Ti4FeZn (P4/mmm), (110) surface, 8.3 Å film
functional: r²SCAN
net magnetic moment μ: 0.34 μB/atom

Ge3SSeTe (010) (Cm, monoclinic), 9.9 Å thin film
functional: LDA
remark: doubtful: it includes the strain energy of another functional's geometry
γ_surf: 0.46 J/m2

Ga4NP2As (Cm, monoclinic), Si_N defect, 1/4 substitution
functional: vdW-DF3-opt2
remark: doubtful: it includes the strain energy of another functional's geometry
energy of substitution: 0.97 eV

HfPd5Zn (P4/mmm, tetragonal), V_Pd (q = 0) defect (12-fold site), 28-atom supercell, referenced to the pure elements
functional: HSE06
remark: doubtful: it includes the strain energy of another functional's geometry
energy of formation: 1.91 eV

LaMn6Sn4Ge2 (P6/mmm, hexagonal)
functional: r²SCAN
remark: doubtful
arithmetic mean of the Voigt and Reuss shear moduli: 44.33 GPa
polycrystalline Young's modulus (Hill): 105.1 GPa
elastic constant C11: 97.99 GPa
elastic constant C12: 18.61 GPa
elastic constant C13: 30.09 GPa
elastic constant C33: 165.6 GPa

LiLaRhSi2 (F222)
functional: r²SCAN
Debye temperature from elastic wave velocities: 392.1 K

Ru3RhCo5 (Fmm2, orthorhombic)
functional: PBEsol
DOS near EF (about ±0.4 eV): 1.405 states/eV per atom
degree of spin polarisation around EF: 0.05 %
maximum local spin moment: 0.750 μB
formation energy referenced to the I4/mmm phases of Rh4Co5 and Ru4Co5: 1.722 meV atom⁻¹

Fe3PtPdNi3 (P4mm)
functional: r²SCAN
lattice parameter a: 3.649 angstrom
cell length c: 7.447 angstrom

Zr3Co2In3 (P31m, trigonal)
functional: r²SCAN+rVV10
DOS near EF (about ±0.4 eV): 0.545 states/eV per atom

Ti4SnN2O (11-20) (P-6m2, hexagonal), 7.6 Å thin film
functional: LDA
calculated band gap Eg: 0.00 eV

Ca3ZrPd4 (P4/mmm, tetragonal)
functional: MACE-MPA-0 (machine-learned potential)
lowest zone-center optical phonon frequency (negative if imaginary): 41.62 1/cm

Sc3Se (Pnma, orthorhombic), V_Se (q = 0) defect, 32 atoms/cell
functional: HSE06
DOS near EF (about ±0.4 eV): 0.720 states/eV per atom

InGa3AsSb3 (Cm), (010) surface, 8.3 Å film
functional: r²SCAN
mean nearest-neighbour distance: 2.714 angstrom
film thickness measured between the outermost atomic centers: 6.272 angstrom
shortest interatomic distance d_min: 2.531 angstrom

Ti6PtTe2 (P-62m, hexagonal), Pt_Te (q = 0) defect, 27 atoms/cell
functional: optB88-vdW
DOS near EF (about ±0.4 eV): 1.005 states/eV per atom

Be3CuSe2Te2 (C2, monoclinic)
functional: r²SCAN
average distance d_avg from Be to the 4 nearest atoms: 2.347 angstrom
average distance d_avg from Cu to the 4 nearest atoms: 2.462 angstrom

Ga2GeSe (110) (I-42d, tetragonal), 10.1 Å thin film
functional: optB86b-vdW
electron affinity: 4.17 eV

Pd5Zn4Al (P4/mmm)
functional: HSE06
remark: doubtful: it includes the strain energy of another functional's geometry
enthalpy of formation: -0.79 eV atom⁻¹

BaSrGa2Al2 (P4mm, tetragonal), V_Ga (q = 0) defect (site 1 of 2), 24-atom supercell, referenced to the pure elements
functional: PET-OMat-S (machine-learned potential)
energy of formation: 1.74 eV

Sr3Zn8Ga3 (P-1), neutral Zn interstitial, 28-atom cell
functional: r²SCAN
DOS near EF (about ±0.4 eV): 0.367 states/eV per atom

Mn3Co2Pt2Ni5 (Pm, monoclinic)
functional: PBEsol
lattice parameter a: 5.107 angstrom
b lattice parameter: 3.560 angstrom
cell length c: 8.037 angstrom

LaBiFe2O6 (R32, rhombohedral)
functional: r²SCAN
remark: doubtful: the cell and its end members may not have kept one structure
formation energy referenced to the R-3c phases of LaFeO3 and BiFeO3: -1.660 meV atom⁻¹

distrontium stannate (Sr2SnO4) (P42/ncm, tetragonal), Ru_Sr defect, 1/8 substitution
functional: PBEsol
remark: doubtful
maximum local spin moment: 2.437 μB

Cu7Zn2 (10-10) (P-62m, hexagonal), 6.0 Å thin film
functional: r²SCAN
DOS near EF (about ±0.2 eV): 0.321 states/eV per atom

zircon-type LuVO4 (I41/amd), Ti substituting for Lu, 1 in 6
functional: r²SCAN+rVV10
net spin magnetization integrated over the cell: 1 μB
maximum local spin moment: 0.728 μB

Ni2ZrGe2 (P4/nmm, tetragonal), Ga_Ge defect (5-fold site), 1/16 substitution
functional: HSE06
remark: doubtful: it relaxed to a cell whose proportions differ from the given one's by over 8%
DOS near EF (about ±0.4 eV): 0.342 states/eV per atom

ordered Sn0.6Ge0.2Si0.2 (Cm, monoclinic), Ge_Sn (q = 0) defect (site 5 of 6), 30 atoms/cell
functional: HSE06
calculated energy gap between occupied and unoccupied states: 0.037 eV

Nb6FeSn (Pm-3, cubic)
functional: r²SCAN
lattice parameter a: 5.181 angstrom

FeSi2 (P4/mmm)
functional: r²SCAN
lattice parameter a: 2.680 angstrom
cell length c: 5.106 angstrom
volumetric mass density: 5.072 g cm⁻³
mean nearest-neighbour distance: 2.340 angstrom
shortest interatomic distance d_min: 2.336 angstrom
expt.: a = 2.69, c = 5.14 Å (α, tetragonal, Fe-deficient, many Fe vacancies), density = 4.74 g/cm³ (tetragonal, 298 K)

BaCu2Si (C2/m, monoclinic)
functional: MS1
DOS near EF (about ±0.4 eV): 0.391 states/eV per atom

TiSi2-type RuAl2, Os_Ru defect, 1/8 substitution
functional: PBEsol
energy of substitution: 0.44 eV

α-quartz GeO2 (P3121), Ni substituting for Ge, 11.1% Ni
functional: PBEsol+U
net spin magnetization integrated over the cell: 4 μB
maximum local spin moment: 2.123 μB

BaFeRhP2 (100) (I-4m2, tetragonal), 3.8 Å thin film
functional: PBEsol
DOS near EF (about ±0.2 eV): 0.736 states/eV per atom
maximum local spin moment: 1.722 μB